Computed values

## PbGe3O8 (P2)
GGA-PBEsol results
K0: 202 GPa

## Pb₄CdS₃Se₂ (I4mm, No. 107)
GGA-PBEsol results
formation energy per atom: -0.52 eV atom⁻¹